DFT results

harmonic transition-state theory on optB88-vdW//rev-vdW-DF2 predicts that the reaction AlH(CH3)Cl* → AlH(CH3)* + Cl* on Al/Sc-terminated Al3Sc(111) (remark: the same calculation in rev-vdW-DF2 missed its lab check on barriers) has a log10 of the forward rate constant in s⁻¹ at 200 °C of 12.0, a log10 of the forward rate constant in s⁻¹ at 300 °C of 12.1, a log10 of the forward rate constant in s⁻¹ at 400 °C of 12.1, a log10 of the site-normalized backward rate constant in s⁻¹ at unit coverages, 300 °C of 9.2 and a log10 of the reactive sticking coefficient at 300 °C of 0.0.
harmonic transition-state theory on r2SCAN+rVV10//rev-vdW-DF2 predicts that Al–N(CH3)2 bond cleavage in Al(N(CH3)2)* to give Al* + N(CH3)2* on the Al-terminated (110) surface of Al3Ti (remark: the same calculation in rev-vdW-DF2 missed its lab check on barriers) has a log10 of the forward rate constant in s⁻¹ at 200 °C of 5.4, a log10 of the forward rate constant in s⁻¹ at 300 °C of 6.8, a log10 of the forward rate constant in s⁻¹ at 400 °C of 7.8 and a log10 of the site-normalized backward rate constant in s⁻¹ at unit coverages, 300 °C of 5.2.
harmonic transition-state theory on optB88-vdW//rev-vdW-DF2 gives the reaction MoOI3* → MoOI2* + I* on Mo(321) (remark: the same calculation in rev-vdW-DF2 missed its lab check on barriers; a pose with a barely broken bond is lower; the barrier may be too low, as DFT didn't follow the whole path) a log10 of the forward rate constant in s⁻¹ at 200 °C of 11.9, a log10 of the forward rate constant in s⁻¹ at 300 °C of 12.0 and a log10 of the forward rate constant in s⁻¹ at 400 °C of 12.0.
harmonic transition-state theory on RPBE//rev-vdW-DF2 predicts that AlH* dissociation to Al* and H* on Al-terminated Al3Ta(110) has a log10 of the forward rate constant in s⁻¹ at 200 °C of 12.8, a log10 of the forward rate constant in s⁻¹ at 300 °C of 12.9, a log10 of the forward rate constant in s⁻¹ at 400 °C of 12.9 and a log10 of the site-normalized backward rate constant in s⁻¹ at unit coverages, 300 °C of 11.7.
harmonic transition-state theory on optB88-vdW//rev-vdW-DF2 predicts that the reaction CH2CHCHCH2* → CH2CHCCH2* + H* on Ru(10-15) (remark: the same calculation in rev-vdW-DF2 missed its lab check on barriers) has a log10 of the forward rate constant in s⁻¹ at 200 °C of 2.9, a log10 of the forward rate constant in s⁻¹ at 300 °C of 4.6, a log10 of the forward rate constant in s⁻¹ at 400 °C of 5.8, a log10 of the site-normalized backward rate constant in s⁻¹ at unit coverages, 300 °C of 7.2 and a log10 of the reactive sticking coefficient at 300 °C of 0.0.
harmonic transition-state theory on rev-vdW-DF2 gives the reaction Al(CH3CH(CH2)CH3)3Cl* + Ni(tmeda)Cl* → Ni(CH3CH(CH2)CH3)(tmeda)Cl* + Al(CH3CH(CH2)CH3)2Cl* on Al/Ni-terminated NiAl(110) (tmeda: tetramethylethylenediamine) (remark: this method missed its lab check on barriers; only an estimate, as no saddle converged; further bonds break past the saddle) a log10 of the forward rate constant in s⁻¹ at 200 °C, per site at unit coverages of -8.7, a log10 of the forward rate constant in s⁻¹ at 300 °C, per site at unit coverages of -4.8, a log10 of the forward rate constant in s⁻¹ at 400 °C, per site at unit coverages of -2.0 and a log10 of the site-normalized backward rate constant in s⁻¹ at unit coverages, 300 °C of -2.7.
harmonic transition-state theory on r2SCAN+rVV10//rev-vdW-DF2 gives the reaction CH2C(CH)OH* → CH2C(CH)O* + H* on Cu(111) (remark: the same calculation in rev-vdW-DF2 missed its lab check on barriers) a log10 of the forward rate constant in s⁻¹ at 200 °C of 0.9, a log10 of the forward rate constant in s⁻¹ at 300 °C of 3.0, a log10 of the forward rate constant in s⁻¹ at 400 °C of 4.5 and a log10 of the site-normalized backward rate constant in s⁻¹ at unit coverages, 300 °C of 4.8.
harmonic transition-state theory on RPBE//rev-vdW-DF2 predicts that the reaction Ti(N(CH3)2)Cl2* → TiCl2* + N(CH3)2* on Al-terminated γ-TiAl(110) (remark: may include the slab's own magnetism) has a log10 of the forward rate constant in s⁻¹ at 200 °C of 4.3, a log10 of the forward rate constant in s⁻¹ at 300 °C of 5.8, a log10 of the forward rate constant in s⁻¹ at 400 °C of 6.9 and a log10 of the site-normalized backward rate constant in s⁻¹ at unit coverages, 300 °C of 7.7.